DFT results

adsorbed WO2Cl2 + adsorbed H → adsorbed WO2Cl + adsorbed HCl on Si-terminated tetragonal WSi2(112) by optB88-vdW//rev-vdW-DF2 (remark: the same calculation in rev-vdW-DF2 missed its lab check) → activation barrier from reactants adsorbed at infinite separation 1.90 eV
cubic Cu (No. 225), unsupported (111) film with a thickness of 0.62 nm, made, 3 atomic layers thick, top surface covered by an ordered oxygen overlayer at 9 atoms nm⁻², T = 300 K, current ∥ [1-21] by r2SCAN (remark: not checked against measurements; magnetic here, unlike the bulk, perhaps spuriously; functionals differ widely on its moments) → ballistic electrical conductance per unit width with a rigid -0.2 eV shift of the Fermi level 6.03 G₀/nm, ballistic electrical conductance per unit width with a rigid -0.1 eV shift of the Fermi level 6.26 G₀/nm, ballistic electrical conductance per unit width with a rigid +0.1 eV shift of the Fermi level 5.85 G₀/nm, ballistic electrical conductance per unit width with a rigid +0.2 eV shift of the Fermi level 6.36 G₀/nm
cubic diamond (C), Si interstitial (Si_i), under the most favourable growth conditions for the dopant, Δμ_Si = -0.7 eV relative to the elemental phase by r²SCAN with HSE06 band edges (remark: a lower state may be missing; an unsure finite-size correction; not checked against measurements) → defect formation energy at the valence band maximum (q = +2) 15.47 eV
reaction Ru(Me-amd)2(CO)* → Ru(Me-amd)(CO)* + Me-amd* on Ru(10-11), Me-amd: N,N'-dimethylacetamidinate by harmonic transition-state theory on RPBE//rev-vdW-DF2 → log10 of the forward rate coefficient in s⁻¹ at 200 °C 9.7, log10 of the forward rate coefficient in s⁻¹ at 300 °C 10.4, log10 of the forward rate coefficient in s⁻¹ at 400 °C 11.0
Cl-covered monoclinic HfO2(-111), 9.2 Cl atoms/nm², reaction HfH2* + Cl* + H2(g) → HfH3* + HCl(g) at a top Hf atom (originally bonded to 4 O and 3 Cl), 1.31 nm² surface cell by ωB97M-V//r²SCAN+rVV10 (remark: not checked against measurements; includes the strain of a crowded layer; may include a rearrangement of the surface) → energy of reaction for ligand uptake 0.12 eV
cubic AlOs (No. 221), neutral vacancy on the Al sublattice (VAl), reconstructed defect, one osmium atom vacating its site to become an antisite on the aluminum sublattice, elemental reference state for the missing Al by RPBE on rescaled r²SCAN geometries (remark: not checked against measurements) → formation energy 2.86 eV
monoclinic Al7BN8 (No. 8), W-for-Al substitution (WAl), ordered alloy, Wyckoff 4b, NN: 4 N, d_avg = 1.90 Å, Δμ_i = 0 vs. pure elements by HSE06 (remark: a hybrid suits this metal reservoir poorly; not checked against measurements) → defect formation energy at the valence band maximum (q = -1) 9.57 eV, defect formation energy at the valence band maximum (q = -2) 14.12 eV
transition state of the gas-phase reaction HfCpCl3 + Si(OH)(NH2)3 → Hf(OSi(NH2)3)CpCl2 + HCl, singlet path; second reactant: a molecular model of a silanol on nitride; surface modeled: silicon nitride by ωB97X-D3(BJ) (remark: another of the model's groups binds in the highest saddle, which may lie too low) → Hf-Cl distance (breaking bond) 3.19 angstrom, bond order (Mayer) of the Hf–Cl bond undergoing cleavage 0.28, H-O distance (breaking bond) 1.52 angstrom, bond order (Mayer) of the H–O bond undergoing cleavage 0.15, length of the forming Hf–O bond 2.11 angstrom, Mayer bond order between the bond-forming Hf and O atoms 0.70
oxygen vacancy (V_O) close to the interface between amorphous HfO2 and amorphous InGaZnO4, 2.4 Å from interface 1 in a-InGaZnO4, coordinated by 1 Ga, 2 In and 1 Zn by HSE06 (remark: one site in one model; this method missed its lab check) → isotropic HFCC (115In) of the atom with the largest spin population, charge state +1 6934.3 MHz
the gas-phase ion-pair formation e⁻ + GeH2Ph → GeH2⁻ + Ph⁺ + e⁻ by CCSD(T)//ωB97X-D3(BJ) (remark: not checked against measurements) → 0 K thermochemical limit for the reaction 9.85 eV
(100) HfF4 with one additional HfF4 unit, ligand transfer F* + SiCl2(CH3)2 → Cl* + SiFCl(CH3)2, which hands Cl to the added Hf atom (originally bonded to 6 F), 1.52 nm² surface cell by transition-state theory on ωB97M-V//r²SCAN+rVV10 (remark: r2SCAN+rVV10 missed its lab check on barriers) → log10 of the rate per empty site in s⁻¹ for gas-phase reactant at 1 Torr crossing the barrier at 150 °C -0.7, log10 of the rate per empty site in s⁻¹ for gas-phase reactant at 1 Torr crossing the barrier at 250 °C -0.6, log10 of the rate per empty site in s⁻¹ for gas-phase reactant at 1 Torr crossing the barrier at 350 °C -0.5, log10 of the rate constant (s⁻¹) from the adsorbed state at 150 °C 4.4, log10 of the rate constant (s⁻¹) from the adsorbed state at 250 °C 5.8, log10 of the rate constant (s⁻¹) from the adsorbed state at 350 °C 6.8
SiO2 over Si3N4, N atom (bonded to 4 Si at 1.79 to 2.03 Å; 4.6 Å from the defect's centre; 3.0 Å into the amorphous Si3N4 from the interface) at an O vacancy (charge +2; 0.4 Å into the amorphous Si3N4 from the interface) in a stack by PBEsol ΔSCF on HSE06 geometries (remark: atoms' shifts narrowly missed their lab check; one small model of the interface) → N 1s CLS vs. the same atom with the defect absent 1.80 eV, initial-state term of ΔE_B(N 1s) relative to the same atom in the defect-free model 2.16 eV, contribution of final-state screening to the nitrogen 1s XPS shift compared with the same atom without the defect -0.36 eV